Simulation summary

Compound	Case	Theory	Remark	Initial-state O 1s binding-energy shift (relative to its element's mean in the defect-free film) [eV]	Initial-state O 1s binding-energy shift (relative to the same atom without the defect) [eV]
amorphous InGaZnO4	O atom (bonded to 2 Ga and 1 Zn; 3.54 Å from the defect) at an O vacancy (charge 0; the missing O was bonded to 1 In and 3 Zn; nearest metals Zn at 1.6 Å, Zn at 1.8 Å, In at 1.9 Å, Zn at 2.5 Å and Ga at 3.3 Å)	DFT (r2SCAN)	not checked against measurements; a learned potential made the glass; with the core hole its sign may differ	0.05	-0.03